tetragonal ordered MgZr0.5Ti0.5 [P4mm]
functional: EAM (force field)
remark: doubtful: it relaxed to a cell whose proportions differ from the given one's by over 8%
lowest Γ-point phonon frequency excluding acoustic modes (imaginary reported as negative): 118.4 cm-1

trigonal SrVZnF6 (11-20) [P312], t_film = 8.1 Å
functional: PBEsol
valence band maximum below the vacuum level: 3.41 eV

rhombohedral BeCd4SSe4 [R3m], neutral interstitial H atom, 40-atom supercell
functional: TM
calculated width of the largest electronic gap close to EF: 0.933 eV
calculated electronic gap between occupied and empty levels: 0.000 eV

hexagonal Pt3B [P6_322], P substitutional on B, 1 out of 6
functional: HSE06
mean density of states in a window of roughly ±0.4 eV centred on EF: 0.291 states/eV per atom

tetragonal Sr2Pt4Ga3Sn [P-4m2], Pb substitutional on Sn, 1 out of 4
functional: mBEEF
mean density of states in a window of roughly ±0.4 eV centred on EF: 0.455 states/eV per atom

Al4Zr2C5 [C2/m], Br substituting for C (next to 6 Zr), 1 in 15
functional: r²SCAN+SOC
mean density of states in a window of roughly ±0.4 eV centred on EF: 0.163 states/eV per atom

orthorhombic Hf3TiNi2Si4 [Amm2]
functional: HISS
mean atomic volume: 14.9 Å³ per atom

Li2MgIn [Fm-3m], Cu substituting for Li, 1 in 16
functional: AM05
mean density of states in a window of roughly ±0.4 eV centred on EF: 0.286 states/eV per atom

orthorhombic Sr2HfTe4 (010) [Pbam], t_film = 19.7 Å
functional: LDA
remark: doubtful: it includes the strain energy of another functional's geometry
E_surf: 0.60 J/m2

triclinic CuNi3V4O14 [P1]
functional: PBEsol
remark: doubtful
arithmetic mean of the Voigt and Reuss shear moduli: 31.28 GPa
Hill-averaged Young's modulus: 84.65 GPa
highest phonon frequency at q = 0 for the cell used in the calculation: 925.8 cm-1
highest spin magnetic moment among all atomic sites: 1.460 μB
alloy formation enthalpy from the C2/c parent compounds Cu2V2O7 and Ni2V2O7: -2.200 meV/atom
Poisson's ratio (Voigt–Reuss–Hill average): 0.353

hexagonal Zr3Co2PdAl3 (10-10) [P-62m], t_film = 18.0 Å
functional: HSE06
calculated energy band gap: 0.00 eV

Ta4Nb3 [R-3m], neutral Nb vacancy (next to 1 Nb and 7 Ta), 28-atom cell
functional: HSE06
mean density of states in a window of roughly ±0.4 eV centred on EF: 1.021 states/eV per atom

orthorhombic CaTi2IrO8 [Cmmm], neutral O vacancy (next to 2 Ti), relative to the pure elements, supercell of 24 atoms
functional: OFR2
remark: doubtful: it includes the strain energy of another functional's geometry
defect formation enthalpy ΔHf: 0.83 eV

monoclinic PtPd2Ni5Ge8 [Pm]
functional: vdW-DF3-opt2
mean density of states in a window of roughly ±0.4 eV centred on EF: 0.324 states/eV per atom

tetragonal Cs2TaOCl5 [I4mm], neutral interstitial Ar atom, 36-atom supercell
functional: LC-ωPBE
calculated width of the largest electronic gap close to EF: 9.773 eV
calculated electronic gap between occupied and empty levels: 9.773 eV

Ti2NbB4 [Immm], Ta substituting for Nb, 1 in 5
functional: LDA
mean density of states in a window of roughly ±0.4 eV centred on EF: 0.327 states/eV per atom

tetragonal ZrTiPt2Si2 [P-4m2], N substitutional on Si (site 2 of 2), 1 out of 8
functional: HSE06
calculated width of the largest electronic gap close to EF: 0.252 eV
calculated electronic gap between occupied and empty levels: 0.000 eV

rhombohedral PtN2O2 [R-3m], Au substitutional on Pt, 1 out of 7
functional: HSE06
remark: doubtful
calculated width of the largest electronic gap close to EF: 1.068 eV

orthorhombic MgSeO3 (100) [Pnma], t_film = 8.8 Å
functional: PBEsol
valence band maximum below the vacuum level: 6.70 eV

orthorhombic HgHfTiAg [Cmm2]
functional: rev-vdW-DF2
calculated energy band gap: 0.00 eV

monoclinic ordered MoS1.25Te0.75 [Pm], Sb substitutional on Te (site 1 of 3), 1 out of 6
functional: rVV10
remark: doubtful: the moment doesn't fit the electron count, so bands are partly filled on this k-mesh
net magnetic moment of the simulation cell (spin only): 0.800 μB
highest spin magnetic moment among all atomic sites: 0.167 μB

orthorhombic ZrNb2Mo2 (001) [Cmcm], t_film = 9.3 Å
functional: HSE03
mean density of states in a window of roughly ±0.2 eV centred on EF: 1.010 states/eV per atom

orthorhombic Nb6AgHg3 [Amm2]
functional: PET-MAD-S 1.6 (machine-learned potential)
compression modulus: 129 GPa

monoclinic BaMgSiS4 [P2_1/m], neutral Mg vacancy, relative to the pure elements, supercell of 28 atoms
functional: r2SCAN
defect formation enthalpy ΔHf: 3.98 eV

cubic KNa2Sb (110) [Fm-3m], t_film = 13.6 Å
functional: r2SCAN
calculated energy band gap: 0.86 eV
experimental value: KNa2Sb (cubic, Fm-3m): band gap = 1.0 eV (p-type photocathode)

rhombohedral ordered Cs1.5Li1.5As [R-3m], neutral Cs vacancy (18-fold site), 32-atom supercell
functional: PBEsol+D3(BJ)
calculated width of the largest electronic gap close to EF: 1.039 eV
calculated electronic gap between occupied and empty levels: 0.000 eV

tetragonal Ca2Ru2O7 [I4_1/amd], Ga substitutional on Ca, 1 out of 8
functional: rev-vdW-DF2
remark: doubtful: it includes the strain energy of another functional's geometry
ΔE_sub: 1.81 eV

tetragonal ReGaSi (110) [P4/nmm], t_film = 6.7 Å
functional: r²SCAN+rVV10
calculated energy band gap: 0.00 eV

cubic HfIrCoAl (110) [F-43m], t_film = 8.7 Å
functional: PBEsol
E_surf: 2.15 J/m2

cubic Cs2CaMnF6 [Fm-3m], neutral F vacancy, 30-atom supercell
functional: PBEsol
remark: doubtful: the moment doesn't fit the electron count, so bands are partly filled on this k-mesh
net magnetic moment of the simulation cell (spin only): 14.12 μB
highest spin magnetic moment among all atomic sites: 4.362 μB

Cu3AsS4 [Pmn21], Ir substituting for As, 1 in 4
functional: r²SCAN+SOC
remark: doubtful: it includes the strain energy of another functional's geometry
ΔE_sub: 0.07 eV

O3-NaTiS2 [R-3m], neutral Na interstitial, 28-atom cell
functional: rev-vdW-DF2
mean density of states in a window of roughly ±0.4 eV centred on EF: 0.576 states/eV per atom